Calculated properties

* Bi₄Se₄I₃Br (No. 6): PET-OMAD-S (machine-learned potential) (remark: doubtful: the cell and its end members may not have kept one structure) energy of mixing from BiSeI and BiSeBr in the Pnma structure 1.978 meV/atom